Calculated properties

r2SCAN+U, scaled to measurement gives rhombohedral B₂Ca₃O₆ [R-3c, #167] a r2SCAN+U-derived photon energy of Mn(II) emission of 2.20 eV.

r2SCAN gives Pb3Ge2O10 [C2/m] a modulus of rigidity of 76 GPa and an elastic modulus of 199 GPa.

PBEsol gives monoclinic AlGePt₂ [P2₁/c, #14] a magnetic moment per atom of 0.0 μB per atom.

r2SCAN predicts that the (001) surface of MoGaGe [Pnma] has a meta-GGA (r2SCAN) adsorption energy for *O of 0.18 eV, a meta-GGA (r2SCAN) adsorption energy for *C of 2.63 eV and a r2SCAN-calculated ΔΔE_ads(C − O) of 2.46 eV.

r2SCAN+rVV10 gives monoclinic O₆SY₂ [C2/c, #15] a ΔEf of -3.0 eV atom⁻¹.

PBEsol gives the (0001) face of hexagonal K₂Sc₆Te₉ [P-62m, #189] a surface formation energy of 0.2 J/m2.

r2SCAN gives the (111) surface of Sr8O7(O2) [C2/c] a surface formation energy of 0.6 J/m2.

r2SCAN predicts that cubic Al₂OSc₆ [Fm-3m, #225] has a bulk modulus K of 84 GPa.